Computed values

We ran ωB97M-V//ωB97X-D3(BJ) on the gas-phase electron-impact dissociative ionization H3PO4 + e⁻ → H⁺ + HOPO2OH + 2e⁻ (parent molecule: phosphoric acid) (remark: not checked against measurements) and found that its thermochemical threshold energy at 0 K is 18.29 eV.

When interstitial H near the interface of amorphous Al2O3 on amorphous InGa3Zn2O8 (2.6 Å into the amorphous Al2O3 from interface 1, bonded to 1 O at charge +1, bonded to 1 Al at charge -1) is calculated with HSE06 (remark: one site in one model; this method missed its lab check), the isotropic H-1 hyperfine coupling of the atom with the most spin (charge state 0) is 840.7 MHz.

We ran HSE06 on a-In-Ga-Zn-O (In:Ga:Zn = 1:3:6) containing an H_i defect (154-atom supercell, sample 8, EF at the CBM, referenced to ½H2) (remark: a learned potential made the glass; not checked against measurements; includes a lasting rearrangement of the glass) and found that its formation energy at the most stable site (charge -1, as a hydroxyl beside two trapped electrons) is 0.22 eV.

When O atom adsorbed on bare TiC(100) (coverage of 0.82 × 10¹⁴ cm⁻²) is calculated with r2SCAN+rVV10 (remark: this method missed its lab check), the adsorption energy (negative if bound) is -5.34 eV and the adsorption energy (against half a free O2 molecule) is -2.51 eV.

We ran rev-vdW-DF2 on Mo(N(CH3)2)4 adsorbed on Mo(110) precovered with 9.1 NH per nm² (lateral cell area: 1.75 nm²) (remark: the layer rearranges into a higher form than its reference, and a lower one may exist) and found that its net Bader charge on the adsorbate is -0.61 e, its work function change on adsorption is -0.27 eV and its highest harmonic wavenumber of the adsorbate is 3094 cm-1.

We ran r2SCAN+rVV10//rev-vdW-DF2 on CH3C(C)CHC(CH)CH3* on Ru(0001) (remark: the same calculation in rev-vdW-DF2 missed its lab check) and found that its formation energy (against CH4(g) and H2(g)) is 4.95 eV.

We ran PBEsol + a wind-force scattering model on the jump of one host Mo atom into a neighboring Mo vacancy in Mo3Si (trimolybdenum silicide) [No. 223] (hop length 2.99 Å, hop vector (0.5, 0.25, -0.25) in units of the lattice vectors a, b, c) (remark: the same calculation in r2SCAN missed its lab check; its sign is often wrong in transition metals) and found that its electron-wind coefficient K, the wind's effective charge times the resistivity (negative if pushed along the electron flow) (current along the jump) is -85 μΩ cm.

We ran r2SCAN+rVV10 on the reaction Mo(CO)6 → Mo(CO)5* + CO at a full inhibitor layer of butyltrihydroxysilane (bound by Si(nBu)(OH)3 + NH2* → SiC4H11O3* + NH3; 3.4 per nm²), less one molecule per cell, on NH2/NH-terminated amorphous Si3N4 (4.3 NH2/nm², 4.3 NH/nm²) (slab cell with a surface area of 1.16 nm²) (remark: not checked against measurements; its edge-sharing tetrahedra may be unusually reactive; one patch of a glass that a learned potential made; the reference layer relaxed to a lower form; the slab has a lower form) and found that its reaction energy (from the separated reactants to the adsorbed products) is 0.73 eV and its reaction energy (from the separated reactants to the separated products) is 0.62 eV.

We ran r2SCAN on Sb incorporated on the Ga sublattice in InGaZnO4 (IGZO) [No. 10] (ordered cations, spin moment of 0 μB in the +2 charge state and 1 μB in the +1 charge state) (remark: one charge is never the lowest (negative U); from an extrapolated curve; such values missed their lab check) and found that its relaxation energy (charge +1, from the geometry of charge +2) is 0.72 eV and its Huang Rhys factor (charge +1, from the geometry of charge +2) is 25.

When a Ga atom (neighbours O at 1.84, 1.89, 1.90 and 1.90 Å; nearest metal Ga at 3.18 Å; 4.49 Å from the defect) at an O vacancy (charge +1; the missing O was bonded to 4 Ga; nearest metals Ga at 1.8 Å, Ga at 2.2 Å, Ga at 2.2 Å, Ga at 2.3 Å and Ga at 3.4 Å) in amorphous-phase Ga2O3 is calculated with r2SCAN (remark: not checked against measurements; a learned potential made the glass; this method's Ga and In couplings were 30 to 70% too small in two measured radicals; the isotropic part lacks core polarization; this form is never the stable one in HSE06), the isotropic ⁶⁹Ga hyperfine coupling is 37.8 MHz, the principal ⁶⁹Ga hyperfine value (smallest in size) is 36.1 MHz, the principal ⁶⁹Ga hyperfine value (middle in size) is 36.7 MHz and the principal ⁶⁹Ga hyperfine value (largest in size) is 40.6 MHz.

We ran one-shot HSE06 on r2SCAN+rVV10 orbitals and geometries on a free-standing (100) film of 6 cation layers cut from polar orthorhombic (Pca21) ZrO2 (polar axis c, with 1 H2O taken up on each face per 26 Å² cell) (remark: not checked against measurements; sensitive to the arrangement of H; the k-mesh can miss a band edge) and found that its ionisation energy (mean of both faces) is 7.92 eV, its electron affinity (mean of both faces) is 2.22 eV and its calculated band gap (counting any surface states) is 5.69 eV.

When hafnium substituting for aluminum at the 180-degree domain wall on (21-30) in wurtzite AlN (array of kinks spaced 2.5 cells apart on an IDB*, wall moves as the kinks move, defect of charge +1, wall area 123 Å²/defect) is calculated with r2SCAN+rVV10, the shortest bond of Hf (at its best place at the wall) is 2.00 Å, the Bader charge of Hf (at its best place at the wall) is 2.35 e, the shortest bond of Hf (in its preferred domain) is 2.02 Å and the Bader charge of Hf (in its preferred domain) is 2.34 e.

We ran r2SCAN+rVV10 on a top Al atom (originally bonded to 4 F and 2 O) carrying 1 HCOO (the surface has 1 F fewer) on amorphous form of AlOF (1.39 nm² cell of a rebuilt version of the surface) (remark: one site of one small amorphous model) and found that its Bader charge of the Al atom is 2.63 e, its total Bader charge of the ligands is -0.85 e, its outward displacement of the Al atom is -0.02 Å, its length of the Al atom's shortest bond to the surface is 1.78 Å and its number of the Al atom's remaining bonds to the surface is 5.

When a single argon atom on a pristine suspended single-layer 1H-WS2 membrane is calculated with HSE06-D3(BJ) on r2SCAN+rVV10 geometries (remark: r2SCAN+rVV10 missed its lab check on the few such cases measured; partly strain, at r2SCAN+rVV10's lattice constant), the energy relative to the free gas (at the transition state for passing through) is 14.58 eV and the barrier to pass through the sheet from its physisorption well is 14.71 eV.

We ran PBEsol on r2SCAN geometries on the recoil ejection of SiF from the surface of F/Si(100) at a coverage of 3.4 nm⁻² (substrate initially bare with p(2×2) buckled dimers) (outward momentum normal to the surface imparted to the entire SiF moiety, attached via 3 Si–Si bonds with its Si lying 1.52 Å beneath the topmost atom, 1.18 nm² simulation cell, 0 K) (remark: the same calculation in r2SCAN missed its lab check on differences between elements' cohesive energies) and found that its frozen-atom removal energy (to take neutral SiF far away with every atom frozen) is 6.14 eV.

When a Ga atom (with a share of the trapped electrons; neighbours O at 1.89, 1.92 and 1.94 Å; nearest metal Ga at 2.72 Å; 1.59 Å from the defect) at an O vacancy (charge 0; the missing O was bonded to 1 In and 2 Ga; nearest metals Ga at 1.6 Å, Ga at 1.7 Å, In at 2.2 Å, In at 3.3 Å and Ga at 3.5 Å) in amorphous ternary oxide containing indium and gallium in a mole ratio of 1 to 2 is calculated with r2SCAN (remark: a learned potential made the glass), the gain of s electrons in the atom's sphere (relative to the same atom without the defect) is 0.11.

When the bond-breaking step that turns adsorbed Hf(NH2)Cl into adsorbed Hf(NH2) plus chlorine adatom on Hf/N-terminated HfN(100) is calculated with harmonic transition-state theory on optB88-vdW//rev-vdW-DF2 (remark: the same calculation in rev-vdW-DF2 missed its lab check on barriers; the program warned about an electronic state), the log10 of the forward rate constant in s⁻¹ (200 °C) is 1.0, the log10 of the forward rate constant in s⁻¹ (300 °C) is 3.0, the log10 of the forward rate constant in s⁻¹ (400 °C) is 4.4 and the log10 of the backward rate constant in s⁻¹ (300 °C, per site at unit coverages) is 11.0.

When N incorporated on the O sublattice in baddeleyite-type hafnium oxide (O site type: 3 × Hf at mean 2.08 Å, spin polarization 1 μB at q = +2 and 0 μB at q = +1, metastable minimum used for q = +1) is calculated with r2SCAN + one-dimensional multiphonon theory with HSE06 coupling (remark: it has rearranged away from the named sites; one charge is never the lowest (negative U); the host also self-traps holes; from an extrapolated curve; other routes probably dominate; depends on where the coupling is taken; such values missed their lab check badly, and real capture can be far faster), the direct multiphonon capture cross-section at 300 K (hole capture at charge +1) is 6.9e-19 cm².

We ran optB88-vdW//rev-vdW-DF2 on Ni(iPr-amd)2 adsorbed on Al/Ni-terminated NiAl(110) precovered with 21.9 Ni per nm² (1.64 nm² cell, iPr-amd: N,N'-diisopropylacetamidinate) (remark: the same calculation in rev-vdW-DF2 missed its lab check on clean surfaces; it binds differently on the clean surface) and found that its change in adsorption energy from the clean surface (positive if weaker) is -1.57 eV.

When gaseous TaCl5(PH3) (name: pentachloro(phosphine)tantalum) is calculated with binary-encounter-Bethe (BEB) theory on Hartree-Fock orbitals with an ωB97M-V threshold (remark: not checked against measurements; Hartree-Fock's electronic state may differ from DFT's), the peak total electron-impact ionization cross section is 22.9 Å² and the electron energy at the peak of the ionization cross section is 71 eV.

We ran r2SCAN with spin–orbit coupling + a Boltzmann size-effect model on A15 Mo3Ge (no grain boundaries, completely diffuse surface scattering, orientation average) (remark: not checked against measurements; its bulk resistivity comes from a calculation that missed its lab check) and found that its thin-film resistivity at 295 K (5 nm thick) is 24.5 μΩ cm, its thin-film resistivity at 295 K (10 nm thick) is 19.9 μΩ cm, its thin-film resistivity at 295 K (20 nm thick) is 17.6 μΩ cm and its thin-film resistivity at 295 K (50 nm thick) is 16.3 μΩ cm.

When an in-plane Se divacancy in free-standing puckered monolayer SnSe is calculated with HSE06 (remark: a charge is only barely stable; such values missed their lab check), the transition level above valence band (+1/0) is 0.50 eV, the transition level below conduction band (+1/0) is 1.10 eV and the transition level relative to the vacuum level (+1/0) is -4.27 eV.

When Cl on O's site in B-Ta2O5 [C2/c] (on the 4e site with 2 Ta neighbours at a mean 1.91 Å) is calculated with DD-RSH-CAM, the distance from the Cl atom to its nearest neighbour, Ta (charge +1) is 2.44 Å, the displacement of the Cl atom from the lattice site (charge +1) is 0.54 Å, the distance from the Cl atom to its nearest neighbour, Ta (charge 0) is 2.41 Å and the displacement of the Cl atom from the lattice site (charge 0) is 0.60 Å.

When a surface O atom (bonded to 2 Si; 1.7 Å below the surface's top heavy atom; one of 4 alike) of α-cristobalite SiO2(101) with 4.9 Si-CH3 per nm² is calculated with r2SCAN ΔSCF on r2SCAN+rVV10 geometries (remark: its lab check passed, but had no case like this), the core-level O 1s binding energy (from the vacuum level, calibrated to one measured line) is 536.93 eV, the core-level O 1s binding-energy shift (relative to the substrate's own line) is 0.11 eV, the initial-state part of the O 1s shift (relative to the substrate's own line) is -0.03 eV and the final-state (screening) part of the O 1s shift (relative to the substrate's own line) is 0.14 eV.